DFT results

We ran PET-OMat-S (machine-learned potential) on the neutral Cu vacancy in tetragonal ZrNbCu2Si4 (P4mm, no. 99) (relative to the pure elements, supercell of 32 atoms) and found that its E_form is 1.08 eV. When a neutral Al-on-Ti antisite defect (6-fold site) in rhombohedral Hf2Ti3Al2C3 (R-3m, no. 166) (relative to the pure elements, supercell of 40 atoms) is calculated with PET-OMat-S (machine-learned potential), the E_form is 3.06 eV. When a neutral Cu vacancy (site 1 of 4) in MgY3Cu8 (Cm) (36-atom cell, from the pure elements) is calculated with GGA-PBEsol, the E_form is 1.33 eV. When a neutral In-on-Hf antisite defect in cubic HfMn4In (F-43m, no. 216) (relative to the pure elements, supercell of 24 atoms) is calculated with PET-OMat-S (machine-learned potential), the E_form is 2.23 eV. When the neutral Ni vacancy (next to 12 Co) in tetragonal MnCo5Ni2 (P4/mmm, no. 123) (relative to the pure elements, supercell of 32 atoms) is calculated with GGA-PBEsol, the E_form is 2.00 eV. We ran GGA-PBEsol on a neutral Te-on-S antisite (next to 2 Cd and 2 Hg) in CdHgSTe (Pm) (24-atom cell, from the pure elements) and found that its E_form is 0.37 eV. We ran PET-OMAD-S (machine-learned potential) on the neutral Mg vacancy (8-fold site) in tetragonal Mg4Sc5Au (P4/mmm, no. 123) (relative to the pure elements, supercell of 40 atoms) and found that its E_form is 1.45 eV. When the neutral Be vacancy in tetragonal BeCu2I4 (I-42m, no. 121) (relative to the pure elements, supercell of 35 atoms) is calculated with r²SCAN, the E_form is 1.83 eV. When the neutral Fe vacancy in cubic NbFe4Pd (F-43m, no. 216) (relative to the pure elements, supercell of 24 atoms) is calculated with r²SCAN+rVV10, the E_form is 1.70 eV. We ran r²SCAN+rVV10 on the neutral Zr vacancy (next to 3 Se and 3 Te) in trigonal ZrPtSe2Te2 (P3m1, no. 156) (relative to the pure elements, supercell of 36 atoms) and found that its E_form is 5.39 eV. We ran PET-OMat-S (machine-learned potential) on a neutral Ga interstitial in MgZn6Ga2 (Immm) (27-atom cell, from the pure elements) and found that its E_form is 0.38 eV. When a neutral Mo-on-W antisite (site 2 of 3) in W3MoS5Te3 (P3m1) (36-atom cell, from the pure elements) is calculated with r²SCAN+rVV10, the E_form is -0.29 eV. We ran HSE on the neutral In vacancy in orthorhombic Y5InAl2 (Fmmm, no. 69) (relative to the pure elements, supercell of 32 atoms) (remark: doubtful: it includes the strain energy of another functional's geometry) and found that its E_form is 2.87 eV. When the neutral Y vacancy (next to 6 Al and 1 Pt) in orthorhombic Y4PtAl3 (Pmm2, no. 25) (relative to the pure elements, supercell of 32 atoms) is calculated with GGA-PBEsol, the E_form is 2.74 eV. When the neutral O vacancy (site 1 of 4) in monoclinic La5Ir2O12 (C2/m, no. 12) (relative to the pure elements, supercell of 38 atoms) is calculated with GGA-PBEsol, the E_form is 3.26 eV. We ran GGA-PBEsol on a neutral Cu-on-In antisite in InCu3O2 (Pccm) (24-atom cell, from the pure elements) and found that its E_form is 0.87 eV.